Calculated properties

Task: estimate the GW (G₀W₀@PBEsol) result for antifluorite Li2Se (space group Fm-3m).
Answer: calculated electronic band gap 4.32 eV

Task: estimate the DFT (PBEsol) result for the (010) facet of orthorhombic BaIn2Al2 (space group Imm2) (7.1 Å film).
Answer: WF 3.74 eV

Task: estimate the DFT (PBEsol) result for orthorhombic MgPb (space group Pmma).
Answer: average Fermi velocity 11.45 10⁵ m/s

Task: estimate the r2SCAN meta-GGA result for the (100) surface of D022 ZrAl3 (space group I4/mmm) (7.9 Å film) (remark: doubtful: it includes the strain energy of another functional's geometry).
Answer: E_surf 1.91 J/m^2

Task: estimate the DFT (PBEsol) result for the (100) facet of orthorhombic Sr2Ca2Bi2O (space group Imm2) (4.8 Å film).
Answer: VBM depth below vacuum 2.64 eV

Task: estimate the r²SCAN+rVV10 result for the (010) surface of WMo (space group Cmmm) (11.2 Å film).
Answer: calculated electronic band gap 0.00 eV

Q: What does DFT-LDA give for orthorhombic NbSb2O7F (space group Cmmm)?
A: The ΔEf is -2.00 eV atom⁻¹.

Q: What does DFT (PBE) give for monoclinic Sc3AlGa2N6 (space group C2/m)?
A: The static relative permittivity is 44.8.

Q: What does r2SCAN meta-GGA give for YSc7In4N12 (space group I4mm)?
A: The ΔEf is -1.37 eV atom⁻¹.

Task: estimate the DFT (PBE) result for the (001) surface of La4Y2O9 (space group C2/m) (8.8 Å film).
Answer: average nearest-neighbor distance 2.300 Å, distance between the top and bottom atomic planes of the slab 7.494 Å and closest atom–atom distance 2.205 Å

Task: estimate the mBJ result for F incorporated on the O sublattice (F(O)) in nitratine (NaNO3) (space group R-3c) (16.7% F).
Answer: calculated widest band gap in the vicinity of the Fermi level 4.782 eV and calculated occupied-unoccupied gap 3.118 eV

Task: estimate the DFT-LDA result for GeSb2Se4 (space group R3m).
Answer: lowest zone-centre optic mode frequency (negative when imaginary) 47.23 cm-1